Task: estimate the LAK on r²SCAN geometries result for a Ga atom (bonded to 4 O; 2.26 Å from the defect) at interstitial H (charge -1; as a hydroxyl; nearest metals Ga at 2.3 Å, Ga at 2.3 Å, Zn at 2.4 Å, Zn at 2.5 Å and In at 3.2 Å) in a-InGaZnO$_{4}$ cooled at a rate of 270 × 10¹² K/s (remark: such values missed their lab check; a learned potential made the glass; metals trap two of the electrons, and in HSE06 such forms are almost never as stable as charge +1; includes a lasting rearrangement of the glass; the sign means little, as η is near 1).
Answer: nuclear quadrupole coupling constant C_Q of ⁷¹Ga -17.4 MHz